Relaxed structures from a DFT study of an ordered monolayer of the carboxylic acid C7H5F9O2 (R-COOH → RCOO* + ½ H2, R = 1H,1H,2H,2H-perfluorohexyl) on bare NiAl(110)

They can include metastable forms, forms that only their symmetry keeps from distorting, and reference structures, such as a clean host or a free molecule. Many lattices were held, and may come from another functional. Learned potentials proposed many of the starting structures, and made any amorphous part.

A slab (20 Al, 14 C, 18 F, 8 H, 20 Ni and 4 O atoms), relaxed in rev-vdW-DF2 with the first 20 atoms held:
84
Lattice="-8.5724 8.0821 0 -2.8575 -4.0411 0 0 0 36" pbc="T T F"
Ni -2.857 -2.02 1
Al -4.286 0 1
Al -1.429 0 1
Ni -8.572 2.021 1
Ni -5.715 2.021 1
Ni -2.858 2.021 1
Al -10.001 4.041 1
Al -7.144 4.041 1
Al -4.286 4.041 1
Ni -8.572 6.062 1
Al -4.286 -2.021 3.021
Al -1.429 -2.021 3.021
Ni -5.715 0 3.021
Ni -2.857 0 3.021
Ni 0 0 3.021
Al -7.144 2.021 3.021
Al -4.286 2.021 3.021
Ni -8.572 4.041 3.021
Ni -5.715 4.041 3.021
Al -7.144 6.062 3.021
Ni -2.871 -2.027 5.031
Al -4.287 -0.002 5.036
Al -1.428 -0.005 5.03
Ni -5.715 2.019 5.028
Al -10.004 4.045 5.026
Al -7.141 4.04 5.037
Al -4.287 4.039 5.02
Ni -8.558 6.068 5.034
Ni -2.868 2.019 5.15
Ni -8.564 2.021 5.151
Ni -5.732 0.032 6.909
Ni -2.855 -0.02 6.912
Ni -5.695 4 6.912
Ni -8.583 4.059 6.904
Ni -8.571 8.08 6.932
Al -1.429 -2.021 7.184
Al -4.26 -2.023 7.348
Al -7.173 6.044 7.349
Al -7.138 2.017 7.405
Al -4.293 2.006 7.434
O -4.516 -1.991 9.215
O -6.915 6.13 9.223
O -7.511 2.11 9.279
O -3.917 2.06 9.326
C -8.657 2.169 9.846
C -2.759 2.151 9.86
H -9.979 4.101 10.943
C -5.475 -1.543 11.319
H -5.108 -0.498 11.302
C -8.704 2.342 11.339
H -4.777 2.646 11.541
H -4.654 -2.141 11.74
H -7.68 2.457 11.707
C -9.575 3.535 11.798
H -6.23 5.437 11.758
F -9.063 7.054 11.924
C -3.895 2.396 12.153
H -8.944 4.224 12.372
H -4.036 1.38 12.552
C -7.909 7.196 12.675
F -6.618 0.623 12.824
F -2.573 -2.647 13.18
C -3.824 3.365 13.313
F -7.707 5.985 13.315
F -6.178 3.447 13.542
C -11.026 4.21 13.791
F -5.529 -0.872 14.044
F -1.972 0.181 13.975
C -5.032 3.286 14.291
F -9.916 4.218 14.593
C -0.837 -0.031 14.712
F -5.035 2.033 14.838
F -7.996 1.544 14.917
F -9.414 6.774 15.185
C -5.071 4.327 15.453
F -3.588 -1.841 15.634
F -7.453 4.318 15.803
C -3.759 -3.137 15.969
F -6.787 0.171 16.19
C -6.272 4.2 16.448
F -2.118 0.761 16.543
F -2.814 -3.485 16.868
F -6.241 3.018 17.099
F -6.176 5.198 17.355

A slab (20 Al, 14 C, 18 F, 8 H, 20 Ni and 4 O atoms), relaxed in rev-vdW-DF2 with the first 20 atoms held:
84
Lattice="2.8575 8.0821 0 -5.7149 4.0411 0 0 0 36" pbc="T T F"
Ni -2.857 2.021 1
Ni 0 2.021 1
Al -4.286 4.041 1
Al -1.429 4.041 1
Al 1.429 4.041 1
Ni -2.857 6.062 1
Ni 0 6.062 1
Al -1.429 8.082 1
Al 1.429 8.082 1
Ni -2.858 10.103 1
Ni 0 0 3.021
Al -1.429 2.021 3.021
Ni -2.857 4.041 3.021
Ni 0 4.041 3.021
Al -4.286 6.062 3.021
Al -1.429 6.062 3.021
Al 1.429 6.062 3.021
Ni -2.857 8.082 3.021
Ni 0 8.082 3.021
Al -1.429 10.103 3.021
Al -4.284 4.048 5.038
Al -1.424 4.047 4.999
Ni -0.004 6.066 4.972
Al 1.424 8.079 4.985
Ni -2.851 2.025 5.097
Ni -0.011 2.024 5.139
Ni -2.88 6.078 5.092
Al -4.265 8.086 5.071
Al -1.45 8.083 5.075
Ni -2.831 10.089 5.084
Ni -0.03 4.043 6.906
Ni -2.807 4.065 6.913
Ni 0.062 8.101 6.9
Ni 2.794 8.057 6.883
Al -1.374 6.052 7.147
Al 1.367 6.069 7.132
Ni -2.862 8.068 7.088
Al -4.299 6 7.347
Al -1.416 10.184 7.297
Al -1.439 2.035 7.414
O -2.624 8.033 9.104
O -1.482 9.978 9.15
O -4.587 5.95 9.212
O -1.13 2.016 9.292
C -1.958 8.918 9.715
C 0.02 1.97 9.852
H -0.352 7.038 10.837
C -1.673 8.755 11.184
C 0.091 1.993 11.354
H -4.05 4.514 11.384
H -1.963 6.601 11.462
C -1.157 7.347 11.527
H -0.939 9.519 11.472
H 0.723 2.855 11.638
H -2.601 8.953 11.746
H -2.824 11.97 11.75
H -0.915 2.145 11.767
C -4.998 4.738 11.899
F 0.985 5.611 12.815
C -0.591 7.378 12.932
F 0.522 8.206 12.957
F -1.11 5.073 13.268
F -3.06 3.202 13.432
C -4.72 4.892 13.383
C -0.138 6.003 13.512
F -3.76 5.872 13.574
F -1.511 7.921 13.798
F -2.298 10.692 13.846
F -0.135 1.269 14.044
C -4.218 3.585 14.068
C 0.173 6.001 15.048
F -3.866 8.318 15.017
F 1.105 6.962 15.309
F -0.211 3.672 15.485
F -2.468 1.758 15.638
C -3.945 3.663 15.605
C 0.707 4.653 15.63
F -0.965 6.3 15.735
F -2.951 4.57 15.82
F -5.071 4.088 16.248
F -1.681 9.524 16.304
C -0.656 10.402 16.283
F 0.955 4.822 16.947
F -3.146 2.583 17.557

A slab (20 Al, 14 C, 18 F, 8 H, 20 Ni and 4 O atoms), relaxed in rev-vdW-DF2 with the first 20 atoms held:
84
Lattice="-8.5724 8.0821 0 -2.8575 -4.0411 0 0 0 36" pbc="T T F"
Ni -2.857 -2.02 1
Al -4.286 0 1
Al -1.429 0 1
Ni -8.572 2.021 1
Ni -5.715 2.021 1
Ni -2.858 2.021 1
Al -10.001 4.041 1
Al -7.144 4.041 1
Al -4.286 4.041 1
Ni -8.572 6.062 1
Al -4.286 -2.021 3.021
Al -1.429 -2.021 3.021
Ni -5.715 0 3.021
Ni -2.857 0 3.021
Ni 0 0 3.021
Al -7.144 2.021 3.021
Al -4.286 2.021 3.021
Ni -8.572 4.041 3.021
Ni -5.715 4.041 3.021
Al -7.144 6.062 3.021
Al -7.143 0.024 5.031
Al -4.297 -0.016 5.032
Al -1.495 -0.031 4.965
Ni -5.684 2.04 5.035
Al -7.075 4.07 4.977
Ni -2.899 -2.075 5.068
Ni -8.546 2.074 5.066
Al -9.992 4.049 5.139
Ni -8.565 6.067 5.134
Ni -2.883 2.016 5.15
Ni -2.89 -0.07 6.931
Ni -0.283 -0.059 6.876
Ni -5.724 0.024 6.909
Ni -8.276 4.135 6.894
Ni -5.675 4.111 6.974
Al -7.079 2.044 7.203
Al -10.072 5.922 7.305
Al -7.056 6.239 7.347
Al -4.343 -2.035 7.406
Al -4.316 2.008 7.395
O -9.98 2.898 9.141
O -9.955 5.178 9.056
O -4.623 -1.846 9.289
O -4.026 2.171 9.285
C -9.922 4.059 9.678
C -2.9 2.42 9.842
H -5.474 0.152 10.856
H -2.162 -1.998 11.144
C -5.732 -0.887 11.153
C -9.753 4.139 11.175
H -5.046 3.298 11.273
H -8.697 4.43 11.339
H -9.901 3.148 11.622
C -2.114 -2.889 11.789
H -4.889 -1.252 11.754
H -3.134 -3.294 11.89
C -4.185 3.136 11.939
F -7.065 1.437 12.358
H -4.326 2.17 12.449
C -7.033 0.196 12.981
F -8.957 6.239 13.036
F -2.616 -0.316 13.091
F -6.52 4.337 13.24
C -10.195 5.619 13.155
F -5.86 0.152 13.711
F -3.833 -1.997 13.886
C -2.573 -1.455 13.87
C -5.371 4.172 13.977
F -10.025 4.527 13.971
F -5.38 2.921 14.531
F -8.284 2.423 14.604
C -8.237 1.168 15.142
C -2.204 -1.049 15.332
F -0.966 -0.476 15.327
F -3.338 1.081 15.282
F -7.757 5.208 15.522
F -7.093 1.031 15.874
C -3.187 -0.043 16.02
F -2.177 -2.166 16.114
F -4.396 -0.611 16.209
C -6.569 5.096 16.152
F -6.531 3.92 16.815
F -9.317 2.062 17.049
F -2.674 0.299 17.222

A slab (12 Al, 7 C, 9 F, 4 H, 12 Ni and 2 O atoms), relaxed in rev-vdW-DF2 with the first 12 atoms held:
46
Lattice="-5.7149 4.0411 0 -2.8575 -4.0411 0 0 0 36" pbc="T T F"
Ni -2.857 -2.02 1
Al -7.144 0 1
Al -4.286 0 1
Al -1.429 0 1
Ni -5.715 2.021 1
Ni -2.857 2.021 1
Al -4.286 -2.021 3.021
Al -1.429 -2.021 3.021
Ni -5.715 0 3.021
Ni -2.857 0 3.021
Ni 0 0 3.021
Al -4.286 2.021 3.021
Ni -2.866 -2.029 5.039
Al -7.149 0.001 5.027
Al -4.283 0 5.036
Al -1.425 -0.004 5.029
Ni -5.707 2.028 5.033
Ni -5.714 -2.019 5.154
Ni -5.726 0.017 6.902
Ni -2.841 -0.023 6.913
Ni -5.713 4.035 6.943
Al -7.14 2.015 7.199
Al -4.258 -2.032 7.384
Al -4.309 1.999 7.396
O -4.574 -1.86 9.246
O -3.976 2.096 9.269
C -5.702 -1.739 9.838
H -6.517 0.689 10.66
C -5.707 -1.256 11.261
H -7.735 -0.445 11.297
C -6.7 -0.091 11.419
H -4.684 -0.955 11.526
H -3.142 1.951 11.921
F -1.654 -1.365 12.187
C -6.545 0.537 12.786
F -3.123 -2.881 12.87
F -5.284 1.11 12.901
C -1.866 -2.381 13.092
F -6.644 -0.418 13.771
F -2.727 0.376 13.956
C -1.826 -1.784 14.537
F -4.121 -1.128 14.752
C -2.861 -0.65 14.829
F -6.298 2.769 14.768
F -2.075 -2.774 15.442
F -2.65 -0.18 16.077

A slab (12 Al, 7 C, 9 F, 4 H, 12 Ni and 2 O atoms), relaxed in rev-vdW-DF2 with the first 12 atoms held:
46
Lattice="-5.7149 4.0411 0 -2.8575 -4.0411 0 0 0 36" pbc="T T F"
Ni -2.857 -2.02 1
Al -7.144 0 1
Al -4.286 0 1
Al -1.429 0 1
Ni -5.715 2.021 1
Ni -2.857 2.021 1
Al -4.286 -2.021 3.021
Al -1.429 -2.021 3.021
Ni -5.715 0 3.021
Ni -2.857 0 3.021
Ni 0 0 3.021
Al -4.286 2.021 3.021
Ni -2.864 -2.027 5.033
Al -7.15 0.005 5.03
Al -4.287 0 5.036
Al -1.423 -0.001 5.024
Ni -5.706 2.029 5.048
Ni -5.713 -2.021 5.148
Ni -2.869 -4.03 6.944
Ni -5.728 0.022 6.909
Ni -2.84 -0.018 6.902
Al -1.436 -2.017 7.206
Al -4.263 -1.995 7.412
Al -4.315 2.035 7.351
O -4.013 1.852 9.204
O -4.612 -2.082 9.292
C -2.9 1.753 9.825
F -6.41 0.313 11.259
C -2.949 1.279 11.258
H -2.145 0.537 11.385
H -3.921 0.792 11.408
F -5.062 2.922 12.02
H -4.627 -1.185 12.21
C -5.608 -1.671 12.318
C -6.674 -0.589 12.272
F -1.966 -1.811 12.739
H -2.778 1.897 13.311
F -3.378 -3.339 13.511
C -6.762 0.202 13.616
C -2.158 -2.749 13.712
F -5.542 0.789 13.839
F -6.99 -0.694 14.631
F -3.168 -0.994 14.941
C -2.26 -1.997 15.081
F -1.08 -1.458 15.445
F -2.687 -2.824 16.056

A slab (12 Al, 7 C, 9 F, 4 H, 12 Ni and 2 O atoms), relaxed in rev-vdW-DF2 with the first 12 atoms held:
46
Lattice="-5.7149 4.0411 0 -2.8575 -4.0411 0 0 0 36" pbc="T T F"
Ni -2.857 -2.02 1
Al -7.144 0 1
Al -4.286 0 1
Al -1.429 0 1
Ni -5.715 2.021 1
Ni -2.857 2.021 1
Al -4.286 -2.021 3.021
Al -1.429 -2.021 3.021
Ni -5.715 0 3.021
Ni -2.857 0 3.021
Ni 0 0 3.021
Al -4.286 2.021 3.021
Ni -2.865 -2.027 5.042
Al -7.147 0.006 5.027
Al -4.293 0.001 5.034
Al -1.42 -0.002 5.026
Ni -5.704 2.03 5.043
Ni -2.863 2.02 5.148
Ni -8.563 0.005 6.943
Ni -5.734 0.026 6.916
Ni -2.848 -0.013 6.891
Al -1.428 -2.008 7.203
Al -4.259 -1.994 7.355
Al -4.312 2.033 7.405
O -4.567 -2.137 9.222
O -3.966 1.81 9.262
C -2.819 1.623 9.798
H -3.105 -0.129 10.851
H -3.476 -3.247 11.003
C -2.783 0.899 11.117
C -1.401 0.874 11.772
H -3.565 1.302 11.777
F -1.371 -1.494 11.974
H -4.071 -2.249 12.349
F -7.472 -0.36 12.462
C -1.254 -0.315 12.696
C -5.593 3.696 13.429
F -2.257 -0.334 13.647
F -5.359 1.337 13.679
F -2.624 -3.229 14.152
F -5.769 -1.495 14.25
C -5.319 2.504 14.396
C -3.939 2.526 15.135
F -6.282 2.473 15.359
F -6.692 -0.444 15.948
F -3.838 1.404 15.881

A slab (28 Al, 14 C, 18 F, 8 H, 28 Ni and 4 O atoms), relaxed in rev-vdW-DF2 with the first 28 atoms held:
100
Lattice="-8.5724 4.0411 0 -2.8575 -8.0821 0 0 0 36" pbc="T T F"
Ni -5.715 -6.061 1
Ni -2.857 -6.061 1
Al -10.001 -4.041 1
Al -7.144 -4.041 1
Al -4.286 -4.041 1
Al -1.429 -4.041 1
Ni -8.572 -2.02 1
Ni -5.715 -2.02 1
Ni -2.857 -2.02 1
Al -7.144 0 1
Al -4.286 0 1
Al -1.429 0 1
Ni -8.572 2.021 1
Ni -5.715 2.021 1
Al -4.286 -6.061 3.021
Ni -8.572 -4.041 3.021
Ni -5.715 -4.041 3.021
Ni -2.857 -4.041 3.021
Al -10.001 -2.021 3.021
Al -7.144 -2.021 3.021
Al -4.286 -2.02 3.021
Al -1.429 -2.02 3.021
Ni -8.572 0 3.021
Ni -5.715 0 3.021
Ni -2.857 0 3.021
Ni 0 0 3.021
Al -7.144 2.021 3.021
Al -4.286 2.021 3.021
Ni -5.713 -6.068 5.01
Ni -2.858 -6.055 5.011
Al -10.004 -4.042 5.037
Al -7.141 -4.041 5.036
Al -4.281 -4.039 5.045
Al -1.439 -4.04 5.025
Ni -8.567 -2.025 5.032
Al -7.147 0.001 5.041
Al -4.274 0 5.027
Al -1.432 -0.002 5.038
Ni -5.724 2.028 5.03
Ni -2.855 -2.021 5.102
Ni -5.704 -2.018 5.153
Ni -8.584 2.021 5.152
Ni -2.863 -8.058 6.918
Ni -5.716 -4.072 6.922
Ni -8.571 -4.045 6.933
Ni -8.605 -0.016 6.909
Ni -5.692 0.029 6.9
Ni -2.842 -4.038 6.957
Ni -2.854 -0.008 6.953
Al -7.128 -6.064 7.196
Al -4.283 -6.061 7.201
Al -10.017 -2.028 7.197
Al -7.179 -2.018 7.327
Al -4.276 -2.034 7.386
Al -1.429 -2.023 7.442
Al -7.112 2.008 7.362
O -4.644 -2.021 9.247
O -6.905 -1.929 9.19
O -7.369 2.098 9.238
O -1.058 -1.904 9.315
C -5.79 -1.928 9.812
C -8.477 2.25 9.859
F -6.262 -4.76 10.695
C -5.817 -1.777 11.307
C -8.402 2.704 11.297
H -8.634 3.786 11.27
F -8.945 -0.175 11.443
H -6.826 -1.487 11.621
H -5.121 -0.963 11.553
H -4.379 -3.379 11.668
H -7.367 2.606 11.652
H -1.827 -2.043 11.775
C -6.324 -4.186 11.948
F -4.916 1.408 12.031
F -7.63 -3.765 12.128
C -5.348 -3.029 12.057
C -0.83 -2.013 12.238
F -4.958 -6.023 12.613
C -8.982 0.614 12.579
F -10.123 -2.281 12.726
C -6.064 -5.308 13.005
H -5.221 -2.778 13.119
F -7.705 0.605 13.111
F -2.642 -3.955 13.205
H -0.9 -1.449 13.181
F -3.256 -0.337 13.239
C -4.392 1.787 13.237
C -9.915 -0.082 13.616
C -9.683 -1.61 13.833
F -8.348 -1.847 14.001
C -4.011 0.484 14.014
F -5.362 2.415 13.962
F -5.787 -4.727 14.216
F -5.138 -0.184 14.351
F -9.769 0.561 14.819
F -10.309 -3.58 15
F -3.156 -5.944 15.065
C -10.415 -2.23 15.068
F -3.321 0.77 15.137
F -9.86 -1.813 16.223

A slab (28 Al, 14 C, 18 F, 8 H, 28 Ni and 4 O atoms), relaxed in rev-vdW-DF2 with the first 28 atoms held:
100
Lattice="8.5724 8.0821 0 -5.7149 4.0411 0 0 0 36" pbc="T T F"
Ni -2.857 2.021 1
Ni 0 2.021 1
Al -4.286 4.041 1
Al -1.429 4.041 1
Al 1.429 4.041 1
Al 4.286 4.041 1
Ni -2.857 6.062 1
Ni 0 6.062 1
Ni 2.857 6.062 1
Ni 5.715 6.062 1
Al 1.429 8.082 1
Al 4.286 8.082 1
Al 7.144 8.082 1
Ni 2.857 10.103 1
Ni 0 0 3.021
Al -1.429 2.021 3.021
Al 1.429 2.021 3.021
Ni -2.857 4.041 3.021
Ni 0 4.041 3.021
Ni 2.858 4.041 3.021
Al -1.429 6.062 3.021
Al 1.429 6.062 3.021
Al 4.286 6.062 3.021
Ni 0 8.082 3.021
Ni 2.857 8.082 3.021
Ni 5.715 8.082 3.021
Al 1.429 10.103 3.021
Al 4.286 10.103 3.021
Ni -2.851 2.015 5.005
Ni 0.017 2.016 5.041
Al -4.294 4.039 5.042
Al -1.425 4.039 5.029
Al 1.426 4.04 5.037
Ni 5.702 6.068 5.049
Al -1.427 8.081 5.037
Al 1.424 8.085 5.027
Al 4.294 8.086 5.044
Al 7.147 8.082 5.041
Ni 2.849 10.111 5.006
Ni -2.855 6.05 5.133
Ni -0.002 6.06 5.08
Ni 2.855 6.072 5.138
Ni -2.857 4.015 6.909
Ni -0.005 4.036 6.941
Ni 2.856 4.03 6.903
Ni 0.006 8.082 6.939
Ni 2.85 8.117 6.905
Ni -0.004 0.003 6.963
Ni 5.733 8.085 6.955
Al -1.429 2.023 7.166
Al 1.439 10.104 7.192
Al 4.285 10.103 7.167
Al 1.402 2.035 7.419
Al 1.411 6.04 7.376
Al 4.316 6.046 7.362
Al -1.412 6.074 7.407
O 1.736 6.218 9.234
O 3.994 6.284 9.21
O 1.741 1.815 9.282
O -1.717 5.915 9.28
C -2.841 5.653 9.84
C 2.865 6.465 9.784
H -2.786 3.101 9.922
H -1.192 3.571 10.541
F 5.879 8.681 10.495
C -2.259 3.504 10.808
F -0.621 1.277 10.942
H 2.586 8.191 10.898
F 2.351 10.716 11.045
C 2.862 7.145 11.126
C -2.809 4.903 11.151
F 6.006 6.08 11.497
H 3.878 7.162 11.532
C 6.704 9.173 11.48
H -3.824 4.844 11.56
F 2.365 4.297 11.677
H 0.873 6.439 11.665
C -2.422 2.486 11.914
H -2.148 5.412 11.869
C 1.404 10.683 12.012
C 1.859 6.583 12.133
F 4.82 10.407 12.25
C 6.834 8.077 12.579
C 2.336 5.256 12.683
H 1.742 7.279 12.978
F 1.846 9.892 13.023
F -1.768 2.869 13.066
F 1.101 2.445 13.234
F 3.625 5.359 13.165
F 5.681 8.007 13.31
F 7.864 8.396 13.411
F 0.136 4.866 13.489
C 1.452 4.711 13.843
F 3.023 2.939 14.225
C 1.682 3.21 14.203
F 1.684 5.481 14.952
C 1.093 2.756 15.577
F 1.163 1.407 15.656
F -0.201 3.132 15.687
F 1.797 3.284 16.6

A slab (28 Al and 28 Ni atoms), relaxed in rev-vdW-DF2 with the first 28 atoms held:
56
Lattice="8.5724 8.0821 0 -5.7149 4.0411 0 0 0 36" pbc="T T F"
Ni -2.857 2.021 1
Ni 0 2.021 1
Al -4.286 4.041 1
Al -1.429 4.041 1
Al 1.429 4.041 1
Al 4.286 4.041 1
Ni -2.857 6.062 1
Ni 0 6.062 1
Ni 2.857 6.062 1
Ni 5.715 6.062 1
Al 1.429 8.082 1
Al 4.286 8.082 1
Al 7.144 8.082 1
Ni 2.857 10.103 1
Ni 0 0 3.021
Al -1.429 2.021 3.021
Al 1.429 2.021 3.021
Ni -2.857 4.041 3.021
Ni 0 4.041 3.021
Ni 2.857 4.041 3.021
Al -1.429 6.062 3.021
Al 1.429 6.062 3.021
Al 4.286 6.062 3.021
Ni 0 8.082 3.021
Ni 2.857 8.082 3.021
Ni 5.715 8.082 3.021
Al 1.429 10.103 3.021
Al 4.286 10.103 3.021
Ni -2.856 2.021 5.038
Ni 0.002 2.021 5.038
Ni -2.858 6.062 5.039
Ni -0.001 6.061 5.039
Ni 2.858 6.062 5.04
Ni 5.714 6.062 5.038
Ni 2.856 10.102 5.039
Al -4.286 4.041 5.068
Al -1.429 4.041 5.068
Al 1.429 4.042 5.068
Al 4.286 4.041 5.069
Al 1.428 8.082 5.068
Al 4.286 8.083 5.067
Al 7.144 8.083 5.068
Ni -0.001 0 6.999
Ni -2.858 4.042 6.999
Ni 0 4.041 7
Ni 2.858 4.041 7.001
Ni 0 8.083 7.001
Ni 2.858 8.083 6.999
Ni 5.715 8.082 6.999
Al -1.429 2.021 7.204
Al 1.429 2.021 7.204
Al -1.429 6.062 7.204
Al 1.429 6.062 7.203
Al 4.286 6.062 7.205
Al 1.429 10.103 7.204
Al 4.286 10.103 7.204

A slab (28 Al, 14 C, 18 F, 8 H, 28 Ni and 4 O atoms), relaxed in rev-vdW-DF2 with the first 28 atoms held:
100
Lattice="-8.5724 4.0411 0 -2.8575 -8.0821 0 0 0 36" pbc="T T F"
Ni -5.715 -6.061 1
Ni -2.857 -6.061 1
Al -10.001 -4.041 1
Al -7.144 -4.041 1
Al -4.286 -4.041 1
Al -1.429 -4.041 1
Ni -8.572 -2.02 1
Ni -5.715 -2.02 1
Ni -2.857 -2.02 1
Al -7.144 0 1
Al -4.286 0 1
Al -1.429 0 1
Ni -8.572 2.021 1
Ni -5.715 2.021 1
Al -4.286 -6.061 3.021
Ni -8.572 -4.041 3.021
Ni -5.715 -4.041 3.021
Ni -2.857 -4.041 3.021
Al -10.001 -2.021 3.021
Al -7.144 -2.021 3.021
Al -4.286 -2.02 3.021
Al -1.429 -2.02 3.021
Ni -8.572 0 3.021
Ni -5.715 0 3.021
Ni -2.857 0 3.021
Ni 0 0 3.021
Al -7.144 2.021 3.021
Al -4.286 2.021 3.021
Ni -2.851 -6.043 4.998
Al -10.01 -4.04 5.01
Al -1.432 -4.035 5.023
Ni -2.834 -2.009 5.04
Al -7.139 0.009 5.049
Al -4.284 0.001 5.022
Al -1.432 0.01 5.046
Ni -5.726 2.023 5.014
Ni -5.716 -6.041 5.072
Al -7.125 -4.039 5.095
Al -4.303 -4.026 5.077
Ni -8.562 -2.029 5.05
Ni -5.743 -2.026 5.117
Ni -8.573 2.025 5.156
Ni -8.659 -4.052 6.917
Ni -11.397 -4.027 6.921
Ni -2.816 -4.024 6.949
Ni -8.596 -0.002 6.914
Ni -5.707 -0.008 6.95
Ni -2.864 0.042 6.96
Ni -5.692 -4.047 7.099
Al -4.236 -1.986 7.138
Al -4.332 2.01 7.149
Al -4.232 -6.08 7.161
Al -10.021 -2.007 7.204
Al -7.192 -1.979 7.364
Al -1.445 -1.986 7.396
Al -7.124 1.996 7.438
O -5.827 -4.116 9.123
O -7.13 -2.274 9.212
O -1.143 -1.929 9.263
O -7.46 1.972 9.302
C -6.494 -3.254 9.763
C -8.597 2.034 9.879
F -9.752 -0.344 10.822
F -4.712 1.951 10.788
C -6.508 -3.278 11.272
H -5.307 -5.089 11.386
C -8.609 2.052 11.385
H -2.177 -1.702 11.466
F -3.186 -3.832 11.599
H -7.478 -2.897 11.623
H -5.761 -2.524 11.571
H -7.826 1.369 11.742
H -8.29 3.064 11.69
C -6.128 -4.604 11.934
C -1.828 -3.751 11.86
C -7.271 -5.593 12.02
F -10.085 -2.675 12.048
C -1.406 -2.289 11.987
F -5.889 -0.073 12.158
F -8.431 -4.981 12.474
F -3.111 0.547 12.461
H -5.78 -4.405 12.958
H -1.431 -1.999 13.047
C -4.122 1.306 12.999
F -3.4 -6.114 13.051
C -10.607 -2.035 13.137
C -10.135 -0.547 13.148
C -5.324 0.366 13.325
F -8.781 -0.526 13.38
F -4.167 -1.745 13.482
F -6.261 1.061 14.035
F -6.537 -6.261 14.191
F -10.719 -4.126 14.249
F -2.186 -3.97 14.203
C -4.98 -0.906 14.17
C -10.216 -2.873 14.399
F -6.13 -1.569 14.44
F -8.878 -2.963 14.541
F -4.383 -0.577 15.333
F -10.742 -2.335 15.52
